First-principles data

Task: estimate the PBE0-D3(BJ) on r2SCAN+rVV10 geometries result for one CH4 molecule in methyl-terminated OSG (SiCOH) with Me/Si ≈ 0.67 (Si27C18O45H54 cell) (site of lowest insertion energy in one supercell, nearest atom of the unperturbed glass 2.68 Å from its center, tightest contact H–H 2.36 Å) (remark: not checked against measurements; the glass is a bond-switching model).
Answer: solution energy (from the free gas, negative if bound) -0.25 eV

Task: estimate the ωB97M-V/SMD//B3LYP-D4 with no outer waters result for aqueous [Ni(C3H5O3)(H2O)4]⁺ (octahedral, triplet, ligand bound by 1 alcohol OH and 1 carboxyl O, protonated at coordinated alcohol O; ligand, in any protonation state: L-lactate).
Answer: Wiberg bond order from Ni to the ligand's carboxyl O 0.21, Wiberg bond order from Ni to the ligand's alcohol OH 0.16 and Wiberg bond order from Ni to water 0.16

Task: estimate the r2SCAN + transition-state theory with a kT/h prefactor result for a threefold-coordinated Ga atom with one dangling bond and three N neighbours, near the interface between SiO2 and the polar faces of Al0.25Ga0.75N (0.6 Å into the Al0.25Ga0.75N from interface 1, the metal face, (0001), of Al0.25Ga0.75N against SiO2, total charge 0, reaction: among the atoms of Ga• + HF, a step that breaks O-H and forms O-H) (remark: one path at one site in one model; a more direct path may be much lower; more than one step, with one saddle converged; the reactants have a lower arrangement; not checked against measurements).
Answer: log10 of the zero-point-corrected forward rate per second (at 125 °C) 2.6 and log10 of the zero-point-corrected forward rate per second (at 400 °C) 7.0

Task: estimate the r2SCAN + Boltzmann transport with a constant mean free path result for CdI2-type NiTe2 (DFT-r2SCAN optimised crystal structure) (remark: this method missed its lab check; without dispersion, so weakly bound layers or chains may lie too far apart).
Answer: apparent carrier density from the size of the mean Hall coefficient at 295 K 2.34 ×10²² cm⁻³ and Hall mobility at 295 K per nm of mean free path 1.78 cm²/(V s)

Q: What does r²SCAN give for an O atom (bonded to 1 In and 2 Ga; 4.00 Å from the defect) at interstitial H (charge -1; as H on metal; nearest metals In at 1.9 Å, In at 2.0 Å, In at 3.2 Å, In at 3.4 Å and In at 3.5 Å) in amorphous In-Ga oxide (In:Ga = 3:1) (remark: not checked against measurements; a learned potential made the glass; usually not the lowest form at this charge; without the cell's charged background, about 0.2 eV higher per unit of positive charge; with the core hole its sign may differ)?
A: The initial-state O 1s binding-energy shift (relative to its element's mean in the defect-free film) is 0.39 eV and the initial-state O 1s binding-energy shift (relative to the same atom without the defect) is 0.31 eV.

Task: estimate the rev-vdW-DF2//r2SCAN+rVV10 result for the reaction O-[C6H11]* + Ru(EtCp)2 → O-Ru(EtCp)* + [C6H11]EtCp (Ru(EtCp)2 = bis(ethylcyclopentadienyl)ruthenium) at a full inhibitor layer of 3-hexyne (bound by hexyne + H* → C6H11*; 2.7 per nm²), less one molecule per cell, on amorphous TiO2 surface with an OH density of 4.1 nm⁻² (slab cell with a surface area of 1.46 nm²) (remark: not checked against measurements; one patch of a glass that a learned potential made).
Answer: reaction energy (from the separated reactants to the adsorbed products) 0.44 eV and reaction energy (from the separated reactants to the separated products) 1.78 eV

Task: estimate the r²SCAN result for a Ga atom (bonded to 4 O; 3.52 Å from the defect) at an O vacancy (charge 0; the missing O was bonded to 1 In and 2 Ga; nearest metals Ga at 1.6 Å, In at 1.7 Å, Ga at 2.5 Å, Zn at 3.0 Å and Ga at 3.5 Å) in amorphous InGaZnO4 of low density (5.53 g/cm³) (remark: not checked against measurements; a learned potential made the glass; with the core hole its sign may differ).
Answer: initial-state Ga 1s binding-energy shift (relative to its element's mean in the defect-free film) -0.33 eV and initial-state Ga 1s binding-energy shift (relative to the same atom without the defect) -0.03 eV

Task: estimate the r2SCAN ΔSCF on r2SCAN+rVV10 geometries result for a W atom (bonded to 6 C, and to Si of the surface) of intact adsorbed W(CO)6 on bare CoSi2(111), ending in a Si-Co-Si trilayer (coverage 0.91 per nm²) (remark: its lab check passed, but had no case like this; partly dissociated, with a bond stretched by over 18%; its calibration, in a metal, may not carry over; at best metastable, as a reacted form is lower; less sure for a transition metal in a compound).
Answer: core-level W 4f7/2 binding energy (from the Fermi level, calibrated to one measured line) 31.40 eV

Q: What does PBEsol ΔSCF on r2SCAN+rVV10 geometries give for a C atom (bonded to 3 F and C) of intact adsorbed CF3COOH on (111) surface of iridium with 25% of its fcc hollows occupied by oxygen in a 2×2 superstructure (adsorbate coverage of 0.98 per nm²) (remark: not checked against measurements; at best metastable, as a reacted form is lower; a bond of the surface opens)?
A: The core-level C 1s binding-energy shift (relative to C bonded to 3 F and C in gaseous CF3COOH, after adding the adsorbate-free surface's work function) is -2.21 eV.

Task: estimate the r2SCAN+rVV10 result for the reaction [C2H2N3]* + Hf(NMe2)4 → NMe2* + [C2H2N3]Hf(NMe2)3 (Hf(NMe2)4 = tetrakis(dimethylamido)hafnium) at a full inhibitor layer of 1,2,4-triazole (bound by triazole + OH* → C2H2N3* + H2O; 3.4 per nm²), less one molecule per cell, on amorphous SiO2 surface with an OH density of 4.1 nm⁻² (slab cell with a surface area of 1.45 nm²) (remark: one patch of a glass that a learned potential made; the slab has a lower form).
Answer: reacting Hf-N distance at the transition state (shorter of two) 2.77 Å, reacting Hf-N distance at the transition state (longer of two) 3.09 Å, reacting N-Si distance at the transition state (shorter of two) 1.80 Å and reacting N-Si distance at the transition state (longer of two) 2.67 Å

Q: What does r2SCAN with semicore states give for an O atom (bonded to 2 Ga and 1 Zn at 1.81 to 2.07 Å) in amorphous Ga-Zn mixed oxide with a molar Ga-to-Zn ratio of 2:1 (no defects, quench #2) (remark: such values missed their lab check; a learned potential made the glass)?
A: The quadrupole coupling C_Q of ¹⁷O is 5.36 MHz.

Task: estimate the rev-vdW-DF2 result for the reaction Ru(dmpd)* → Ru* + dmpd* on Ru(0001) (dmpd: 2,4-dimethylpentadienyl) (remark: the barrier may be too low, as DFT didn't follow the whole path).
Answer: Ru-C distance in the transition state (breaking bond) 2.88 Å, magnitude of the transition state's imaginary frequency (rigid slab) 27 cm-1, net Bader charge on the adsorbate in the transition state -0.64 e and zero-point correction to the forward barrier -0.06 eV

Task: estimate the r2SCAN+rVV10 result for a shorted capacitor of tetragonal (P4mm) PbTiO3 (001) between RuO2-ended SrRuO3(001) electrodes (13 cation planes thick, ending in PbO, cubic perovskite SrRuO3 strained to fit the film, abrupt single-domain model, planes counted from the interface that the polarization points away from) (remark: not checked against measurements).
Answer: out-of-plane polar cation-anion offset in cation plane 13 0.27 Å

Task: estimate the DLPNO-CCSD(T)/CBS//B3LYP-D4 plus ωB97M-V/SMD solvation with no outer waters and a literature proton hydration energy result for aqueous dissociation ([Ga(C3H3O4)(H2O)5]^2+ = [Ga(C3H2O4)(H2O)4]^+ + H2O + H^+) (ligand, in any protonation state: malonate) (remark: the same calculation in ωB97M-V/SMD missed its lab check; the method's mean absolute error on like measurements is 4.4 log units).
Answer: pKa at 25 °C -5.7

Task: estimate the transition-state theory on optB88-vdW//r2SCAN+rVV10 result for the reaction O-[C3H7Cl2Si]* + Hf(NMe2)4 → O-Hf(NMe2)3* + [C3H7Cl2Si]NMe2* (Hf(NMe2)4 = tetrakis(dimethylamido)hafnium) at a full inhibitor layer of trichloro(propyl)silane (bound by Si(nPr)Cl3 + H* → SiC3H7Cl2* + HCl; 2.5 per nm²), less one molecule per cell, on amorphous HfO2 with 6.7 OH per nm² (1.19 nm² cell, gas at 10 Pa) (remark: not checked against measurements; a higher saddle may lie on the way; an unconfirmed saddle; one patch of a glass that a learned potential made; with estimated vibrations).
Answer: log10 of the rate constant of the reaction from the adsorbed state in s⁻¹ (250 °C) 3.3

Q: What does r2SCAN+rVV10 give for anatase TiO2 with 2 Ga for Ti and 1 Mo for Ti in 8 formula units (lowest arrangement found, stress-free, space group Cm, the ideal anatase cell's axes a ≤ b) (remark: not checked against measurements; includes local shifts around the defects)?
A: The mean polar displacement of Ti along a is 0.000 Å, the mean polar displacement of Ti along b is 0.007 Å, the mean polar displacement of Ti along c is 0.024 Å and the ionic polarization from formal charges is 1.9 μC/cm².